First-principles data

## dolomite-type CaSn(BO3)2
r2SCAN+rVV10 results
density: 4.21 g/cm³
energy above competing phases: -15 meV/atom
cohesive energy: 6.22 eV/atom
experiment: density 4.189 g/cm³ (nordenskiöldine, X-ray density from cell)

## orthorhombic ordered Ba0.5Sr0.5Al2 in Imm2
r²SCAN results
density: 3.51 g/cm³
energy above competing phases: 13 meV/atom
cohesive energy: 3.32 eV/atom
states at Fermi level: 0.13 per eV per atom

## trigonal Zr2N2Te in P-3m1
r²SCAN results
density: 6.69 g/cm³
energy above competing phases: 5 meV/atom
cohesive energy: 6.29 eV/atom
states at Fermi level: 0.11 per eV per atom

## rhombohedral KSnBr3 in R-3
r2SCAN+rVV10 results
density: 3.48 g/cm³
energy above competing phases: 43 meV/atom
cohesive energy: 3.03 eV/atom

## tetragonal Ru4Ga2Al2Si in I4/mmm
r²SCAN results
density: 8.72 g/cm³
energy above competing phases: 63 meV/atom
cohesive energy: 5.34 eV/atom
states at Fermi level: 0.45 per eV per atom

## orthorhombic LaNiSn in Pnma
r²SCAN results
density: 7.81 g/cm³
energy above competing phases: 3 meV/atom
cohesive energy: 4.60 eV/atom

## triclinic In2O(PO4) in P-1
r2SCAN+rVV10 results
density: 5.72 g/cm³
energy above competing phases: -21 meV/atom
cohesive energy: 5.04 eV/atom

## ThRu in Pm-3m
GGA-PBE results
density: 12.34 g/cm³
energy above competing phases: 198 meV/atom
cohesive energy: 6.83 eV/atom
states at Fermi level: 0.83 per eV per atom

## trigonal Tl2PbSe2 in P-3m1
HSE06+D3 results
density: 8.62 g/cm³
energy above competing phases: 13 meV/atom

## tetragonal TiPtAu in P4/nmm
r²SCAN results
density: 15.04 g/cm³
energy above competing phases: -40 meV/atom
cohesive energy: 5.38 eV/atom
states at Fermi level: 0.41 per eV per atom

## La3ThN4 in Pm-3m
GGA-PBE results
density: 8.02 g/cm³
energy above competing phases: 20 meV/atom
cohesive energy: 6.37 eV/atom
states at Fermi level: 0.21 per eV per atom

## trigonal NiCuSn2 in P-3m1
r²SCAN results
density: 8.43 g/cm³
cohesive energy: 3.88 eV/atom
states at Fermi level: 0.37 per eV per atom